GGA-PBE predicts that orthorhombic Ag9AuBiIn [Amm2, orthorhombic] (remark: doubtful: it includes the strain energy of another functional's geometry) has an energy of mixing from AuAg9In2 and AuAg9Bi2 in the Cmmm structure of 2.806 meV/atom.